Simulation summary

| crystal | space group | theory | remark | mixing energy relative to Ag2SnTiTe4 and Au2SnTiTe4 in the Fmm2 structure [meV per atom] |
|---|---|---|---|---|
| Ti2Sn2AuAg3Te8 | C2, No. 5 | DFT-HSE06 | doubtful: it includes the strain energy of another functional's geometry | 0.384 |
| TiSnAuAgTe4 | C2, No. 5 | DFT-PBEsol | - | 1.179 |
| Ti2Sn2Au3AgTe8 | C2, No. 5 | DFT-r2SCAN | - | 0.565 |